Simulation summary

Br substituting for O (site 3 of 3) in Ba3La4O9 (R3) (1 in 18) was studied in SevenNet-0 (machine-learned potential), where its substitutional energy equals 1.61 eV. Within r2SCAN, substitutional Ti on the Cr site (next to 8 Au and 4 Cr) in Au$_{5}$Cr$_{3}$ (Cmmm) (1 out of 12) (remark: not the ground state; doubtful) is found to have a substitutional energy of -1.13 eV. AlNi$_{8}$ (I4/mmm) was studied in PBEsol+DMFT, where its largest lasting magnetic moment of any d shell in the paramagnetic regime equals 0.225 μB, its highest instantaneous on-site magnetic moment of the d electrons equals 1.024 μB and its quasiparticle mass enhancement factor m*/m$_{b}$ equals 1.947. A neutral Nb vacancy (site 1 of 3) in C$_{6}$Nb$_{3}$V$_{2}$W (Pm) (24-atom cell, μ$_{i}$ = μ$_{i}$(pure element)) was studied in HSE06 (remark: doubtful: it includes the strain energy of another functional's geometry), where its ΔE$_{f}$ equals 4.79 eV.